Simulation summary

formula; space group; functional; elastic stiffness c44 [GPa]; VRH Poisson's ratio; polycrystalline longitudinal sound velocity [km s⁻¹]; transverse acoustic velocity v_T in polycrystalline form [km s⁻¹]; Debye temperature Θ_D from the average sound velocity [K]
Hg2Zn2Se3Te; P-4m2, tetragonal; Stillinger-Weber (force field); 22.04; 0.345; 3.412; 1.659; 186.2